{"compound": "interstitial O near the interface of amorphous HfO2 on amorphous In2O3", "system": "3.0 Å into the amorphous HfO2 from interface 2, bonded to 3 Hf + 1 O at charge 0, bonded to 3 Hf at charge -2", "method": "r²SCAN", "remark": "one site in one model; one charge is only metastable; the same calculation in HSE06 missed its lab check", "(0/-1) charge transition level above the a-In₂O₃ VBM [eV]": 1.24}